DFT results

formula  space group  case  functional  remark  energy of formation [eV/atom]
TiPtNi2Ge2  P4mm  -  GGA-PBEsol  -  -0.50
tetragonal PtAg6  I4/mmm, tetragonal  -  PET-OMat-S (machine-learned potential)  -  0.00
tetragonal Nb4VCo5  P4/mmm, tetragonal  -  SevenNet-l3i5 (machine-learned potential)  -  -0.04
monoclinic Pd4AuAgSn4  Pm, monoclinic  -  HSE06  -  -0.49
Hf2IrPtCu2Al2  Fmm2  -  MS0  doubtful: it includes the strain energy of another functional's geometry  -0.70
triclinic CoGe2F6  P-1, triclinic  -  r2SCAN+rVV10  doubtful: it includes the strain energy of another functional's geometry  -2.23
KFeF6  R-3  -  GGA-PBEsol  -  -2.12
rhombohedral ordered Al0.25Ga0.75P0.5As0.5  R3m, rhombohedral  -  r²SCAN  -  -0.52
K2SrZn2Se3S  P1  P1 order with 44% unlike pairs  WC  doubtful: it includes the strain energy of another functional's geometry  -1.19
monoclinic V2W2Mo3  C2/m, monoclinic  -  HSE06  doubtful: it includes the strain energy of another functional's geometry  -0.11
tetragonal YHg2Al2  I4/mmm, tetragonal  -  r²SCAN  -  -0.34
Ba3IrO6  C2/m  -  mBEEF  doubtful: it includes the strain energy of another functional's geometry  -2.23